Simulation summary

formula & symmetry & functional & ΔHf [eV per atom] \\
\hline
hexagonal Cu₂NiSn₃ & #194 & LDA & -0.1 \\